First-principles data

Crystal, Space group, System, Method, Remark, Result
Au₃In₄Sb₂, P3m1, "Zn(Au) (next to 7 In and 1 Sb), 1 in 12", PBEsol, -, DOS near E_F (about ±0.4 eV) 0.358 states/eV per atom
Sn2SiGe2, P1, -, HSE06, "doubtful: the average over energy may be far from the value at the Fermi level itself, and can even change the other way", DOS near E_F (about ±0.4 eV) 0.026 states/eV per atom
Li₂PtAl, F4̄3m, -, mBEEF, doubtful, DOS near E_F (about ±0.4 eV) 0.341 states/eV per atom
Ru₂CuO₆, P4₂/mnm, "Hᵢ (q = 0), 36-atom cell", r2SCAN+D3(BJ), -, DOS near E_F (about ±0.4 eV) 0.560 states/eV per atom
Nb2WMo, P4/mmm, -, HISS, -, DOS near E_F (about ±0.4 eV) 0.630 states/eV per atom
ZrPdTe₄, P3̄m1, "V(Pd) (q = 0), 24-atom cell", OFR2, -, DOS near E_F (about ±0.4 eV) 0.557 states/eV per atom
Ir₅RhPt₂Al₈, Fmmm, -, HSE06, -, DOS near E_F (about ±0.4 eV) 0.191 states/eV per atom; Rh₃PtAl₄–Ir₃PtAl₄ mixing energy (Pmmm endmembers as reference) 0.681 meV per atom
CdSiAs₂ (cadmium silicon diarsenide), P4̄m2, "In(Si), 1 in 8", SOGGA, -, DOS near E_F (about ±0.4 eV) 0.252 states/eV per atom